We ran PBEsol on NaBiS<sub>2</sub> (Pm, no. 6) and found that its elastic-constant Debye temperature T<sub>D</sub> is 221.6 K. When PtNi<sub>2</sub>Pb (I-4m2, no. 119) is calculated with PBEsol, the elastic-constant Debye temperature T<sub>D</sub> is 225.8 K. We ran PBEsol on TiCuAl<sub>2</sub> (P4mm, no. 99) and found that its elastic-constant Debye temperature T<sub>D</sub> is 435.1 K. When Ba<sub>2</sub>Bi<sub>2</sub>O<sub>7</sub> (Imma, no. 74) is calculated with PBEsol, the elastic-constant Debye temperature T<sub>D</sub> is 351.1 K. We ran PBEsol on MgZn<sub>3</sub>S<sub>3</sub>Te (Amm2, no. 38) and found that its elastic-constant Debye temperature T<sub>D</sub> is 295.5 K. When Al<sub>2</sub>ZrTi (P4mm, no. 99) is calculated with PBEsol, the elastic-constant Debye temperature T<sub>D</sub> is 366.2 K. When La<sub>2</sub>W<sub>4</sub>Pb<sub>3</sub>SiC<sub>2</sub> (I4mm, no. 107) is calculated with PBEsol, the elastic-constant Debye temperature T<sub>D</sub> is 290.9 K. We ran PBEsol on Cd<sub>4</sub>ZnS<sub>5</sub> (I-4m2, no. 119) and found that its elastic-constant Debye temperature T<sub>D</sub> is 238.8 K. We ran PBEsol on Nb<sub>11</sub>Cu (Immm, no. 71) and found that its elastic-constant Debye temperature T<sub>D</sub> is 257.7 K. When SnCd3STe3 (Pm) is calculated with r2SCAN, the elastic-constant Debye temperature T<sub>D</sub> is 156.7 K. We ran BEEF-vdW on In<sub>4</sub>GaPAs<sub>4</sub> (Imm2, no. 44) and found that its elastic-constant Debye temperature T<sub>D</sub> is 252.1 K. When SrCa2Zn (P4mm) is calculated with PBEsol, the elastic-constant Debye temperature T<sub>D</sub> is 224.9 K. When ZrSi<sub>2</sub>O<sub>6</sub> (P-31m, no. 162) is calculated with PBEsol, the elastic-constant Debye temperature T<sub>D</sub> is 858.4 K. When InNiSb (F-43m, no. 216) is calculated with PBEsol, the elastic-constant Debye temperature T<sub>D</sub> is 262.6 K. We ran CAM-B3LYP on NaCa<sub>2</sub>TaO<sub>5</sub> (Immm, no. 71) and found that its elastic-constant Debye temperature T<sub>D</sub> is 439.8 K. We ran PBEsol on La<sub>2</sub>AsSe (P4/mmm, no. 123) and found that its elastic-constant Debye temperature T<sub>D</sub> is 277.4 K. When AgBS2 (I-42d) is calculated with PBEsol, the elastic-constant Debye temperature T<sub>D</sub> is 303.7 K. We ran PBEsol on Li<sub>2</sub>Al<sub>2</sub>SeS<sub>3</sub> (C2, no. 5) and found that its elastic-constant Debye temperature T<sub>D</sub> is 347.8 K. We ran LDA on KGeP (R3m, no. 160) and found that its elastic-constant Debye temperature T<sub>D</sub> is 339.8 K. When Ga3AlN3Sb (Cm) is calculated with PBEsol, the elastic-constant Debye temperature T<sub>D</sub> is 451.6 K. We ran GAM on MgZrNi<sub>2</sub> (P4/mmm, no. 123) and found that its elastic-constant Debye temperature T<sub>D</sub> is 367.3 K. When Sb<sub>2</sub>SSe<sub>2</sub> (Pnnm, no. 58) is calculated with MACE-MPA-0 (machine-learned potential), the elastic-constant Debye temperature T<sub>D</sub> is 177.5 K. When Be<sub>2</sub>Zn<sub>3</sub>STe<sub>4</sub> (R3m, no. 160) is calculated with PBEsol, the elastic-constant Debye temperature T<sub>D</sub> is 245.5 K. We ran PBEsol on Ga6NP5 (Pmm2) and found that its elastic-constant Debye temperature T<sub>D</sub> is 446.4 K. When Ni<sub>3</sub>PtAu<sub>4</sub> (R-3m, no. 166) is calculated with MACE-MPA-0 (machine-learned potential), the elastic-constant Debye temperature T<sub>D</sub> is 234.2 K. Experimentally, CuInS2 (roquesite, I-42d) has a Debye temperature of 273 K (extrapolated to 0 K). We ran PET-OMat-S+D3(BJ) (machine-learned potential) on CuAu-ordered CuInS<sub>2</sub> (P-4m2, no. 115) and found that its elastic-constant Debye temperature T<sub>D</sub> is 271.9 K. We ran PET-OMAD-S (machine-learned potential) on Cu2HgGeSe3Te (Cm) and found that its elastic-constant Debye temperature T<sub>D</sub> is 202.2 K. We ran PBEsol on MoAg (Amm2, no. 38) and found that its elastic-constant Debye temperature T<sub>D</sub> is 328.8 K. When CaYSe<sub>2</sub> (R-3m, no. 166) is calculated with PBEsol, the elastic-constant Debye temperature T<sub>D</sub> is 331.5 K. We ran HSE06 on PtAuAgZn (P4mm, no. 99) and found that its elastic-constant Debye temperature T<sub>D</sub> is 230.6 K. We ran PBEsol on Mg2Cd2SSe3 (P3m1) and found that its elastic-constant Debye temperature T<sub>D</sub> is 212.7 K. When Ca<sub>2</sub>ZnH<sub>3</sub>O<sub>3</sub>F<sub>3</sub> (Cm, no. 8) is calculated with SevenNet-0+D3(BJ) (machine-learned potential), the elastic-constant Debye temperature T<sub>D</sub> is 292.1 K.